Computed values

## fluorite-type CoSi2, (111) surface plane, slab thickness = 9.3 Å
PBEsol results
remark: doubtful: it includes the strain energy of another functional's geometry
specific surface energy: 1.77 J/m2